We ran r²SCAN+rVV10 on Na adsorbed on free-standing monolayer 1T-HfS₂ and found that its most stable charge with Fermi level in mid gap is 1 e. When tungsten atom replacing silicon in a free-standing WSi₂N₄ monolayer is calculated with rev-vdW-DF2, the most stable charge with Fermi level in mid gap is 0.00 e. When B_S point defect in suspended monolayer 2H-WS₂ is calculated with dielectric-dependent range-separated hybrid r²SCAN, the most stable charge with Fermi level in mid gap is -1 e, the highest stable charge is 1 e and the lowest stable charge is -1 e. We ran rev-vdW-DF2 on Fe_Se point defect in suspended monolayer 2H-WSe₂ and found that its most stable charge with Fermi level in mid gap is 0.00 e. When Au adsorbed on free-standing monolayer 1T-ZrS₂ is calculated with HSE, the most stable charge with Fermi level in mid gap is 1 e, the highest stable charge is 1 e and the lowest stable charge is 0.00 e. When oxygen substituting for sulfur in a free-standing 2H Janus WSSe single layer is calculated with HSE, the most stable charge with Fermi level in mid gap is 0.00 e and the only stable charge is 0.00 e. When bismuth adatom on a free-standing trigonal-prismatic (2H) MoSe₂ monolayer is calculated with HSE, the most stable charge with Fermi level in mid gap is 0.00 e, the highest stable charge is 1 e and the lowest stable charge is 0.00 e. We ran r²SCAN+rVV10 on V_Mo–V_S divacancy in free-standing monolayer 2H-MoS₂ and found that its most stable charge with Fermi level in mid gap is 0.00 e.